Calculations on the band of the C-H stretch of CH2 bonded to C and two Mo (the lower in wavenumber of 2 such; one mode per cell) at the reacting site after the step Et* → CH2=CH2* + H* (earlier: Et is adsorbed alone) on adsorbate-free Mo(110) (simulation cell of 1.1 nm²) with rev-vdW-DF2 (remark: the product may have lower forms) yield a ⟨d⟩ of the stretching bonds of 1.137 Å.
With HSE, we obtain for a fluorine–boron defect pair (F<sub>C</sub>–B<sub>Si</sub>) in 4H-SiC in P6<sub>3</sub>mc, no. 186 (4H polytype, charge +1, spin 1/2, on the hexagonal site of Si and the quasi-cubic site of C, about C1 symmetry, nucleus: Si with 4 C at 1.88 to 1.89 Å, 2.9 Å from the atom with the most spin) (remark: this charge is never the stable one; rough, as it's sensitive to the k-mesh; the isotropic part lacks core polarization) a ²⁹Si principal hyperfine coupling constant (smallest in magnitude) of -47.2 MHz, an intermediate-magnitude principal value of the ²⁹Si hyperfine tensor of -48.7 MHz and a ²⁹Si HF tensor principal value A<sub>ii</sub> (largest in magnitude) of -54.3 MHz.
With ωB97X-D3(BJ), we obtain for the gas-phase ligand exchange SiHBr3 + SiH4 → SiH2Br2 + SiH3Br an entropy of activation at 298 K with respect to the free reactants (singlet channel, 1 bar standard state) of -130.4 J/(mol K) and a change in zero-point energy on going from the free reactants to the singlet transition state of 5.2 kJ/mol.
With r2SCAN-D4//ωB97X-D3(BJ), we obtain for gas-phase AlH(CH3)2 + (CH3)2NNH2 ⟶ AlH(CH3N(CH3)NH)(CH3) + CH4 a H(products) − H(reactants) at 298 K of -117.4 kJ/mol.
Calculations on a neutral Ge atom on C's site in clean diamond(001)-(2×1) surface (surface supercell of 1.01 nm²) with r2SCAN+rVV10 (remark: its electronic state is in doubt) yield a ⟨d(Ge–host)⟩ for Ge in atomic layer 2 of 1.87 Å and an average length of the Ge–host bonds in the third atomic layer, in the trough between dimer rows of 1.81 Å.
With r2SCAN+rVV10, we obtain for Ta at the coincidence interface of Mo(110) with two sheets of graphene (one solute atom per 1.12 nm², matched at 16:22 surface cells, rotated by 6.2°, graphene strained by -0.1% and -2.6%) (remark: the same calculation in r2SCAN missed its lab check; an idealized interface, with no sites tried inside the graphene) a Rice-Wang change in work of separation per solute atom, solute on the Mo fracture surface (negative if embrittling) of 0.13 eV and a change in work of separation per unit area (solute on the Mo fracture surface) of 0.02 J m⁻².
With HSE06 ΔSCF, we obtain for an O atom (bonded to 1 Si at 1.60 Å and 1 Al at 1.68 Å with an angle of 121°; bonded to the added Al; 4.3 Å into the amorphous SiO2 from the interface) at a Si dangling bond (backed by three O) with Al in place of the Si (charge 0; 3.2 Å into the amorphous SiO2 from the interface) in a stack of SiO<sub>2</sub>-covered Si(001) (remark: atoms' shifts narrowly missed their lab check; one small model of the interface) a core-level shift (CLS) of O 1s from its mean binding energy inside the pristine (defect-free) amorphous SiO<sub>2</sub> of -0.73 eV.
With r2SCAN+rVV10, we obtain for calcium- and titanium-codoped wurtzite AlN, with 8.33% and 8.33% of cation sites occupied, respectively ((0001)-oriented film at -1% epitaxial strain, biaxial, one Al<sub>40</sub>Ca<sub>4</sub>Ti<sub>4</sub>N<sub>48</sub> special quasirandom structure, uniform switching through the hexagonal layered (h-BN-type) phase) (remark: this method missed its lab check; real films switch at far lower fields) an E<sub>c</sub>,int from the path's maximum slope, forward direction of 36.9 MV/cm and an ideal coercive field from the steepest point of the switching energy profile, backward of 35.8 MV/cm.
Calculations on the aqueous reaction H2O + H16Ge10 (SMILES [GeH2]1[GeH]2[GeH2][GeH]3[GeH2][GeH]1[GeH2][GeH]([GeH2]2)[GeH2]3) → H18Ge10O (SMILES [OH][GeH]1[GeH2][GeH]2[GeH2][GeH]([GeH3])[GeH2][GeH]([GeH2]1)[GeH2]2) (un-ionized molecules at 1 M in pure water, without explicit solvation) with ωB97M-V/C-PCM//B3LYP-D4 (remark: checked against only a few measurements) yield a reaction free energy at 25 °C of 62.1 kJ/mol.
With HSE, we obtain for F on O's site next to F on O's site in α-Al2O3 in R-3c (charge +1, spin 1/2, about C2 symmetry, nucleus: O with 4 Al at 1.80 to 1.99 Å, 1.8 Å from the atom with the most spin, mean of 2 alike, the higher in isotropic coupling's size of 2 such) (remark: this charge is never the stable one) a ¹⁷O isotropic hyperfine coupling constant of -12.6 MHz, a ¹⁷O dipolar hyperfine coupling T (A∥ = a<sub>iso</sub> + 2T) of -1.13 MHz, an oxygen-17 quadrupole coupling constant (QCC) of 2.63 MHz, a quadrupole asymmetry parameter of 0.41, a ∫(ρ↑ − ρ↓) dV over the atom's Voronoi cell of 0.006 electrons and a s-orbital spin population in the atom's PAW sphere of 0.001 electrons.
Calculations on the second intermediate in the aqueous cleavage of the Si-Si bond of Si(OH)3-SiH(SiH3)2 (a cluster model of silicon) by water (3 further explicit waters, in pure water, associative path; at this point: with the bond broken and a new group on the center) with B3LYP-D4/C-PCM yield an internuclear distance of the scissile Si–Si bond to the leaving group of 4.307 Å.
Calculations on a 5-layer stack of WSe2 in AbA BcB CaC BcB CaC stacking (sites lettered from the bottom, anions in capitals) with rev-vdW-DF2 (remark: not checked against measurements; sensitive to the choice of valence shells) yield an interlayer E<sub>bind</sub> (per interface) of 22.47 meV/Å^2.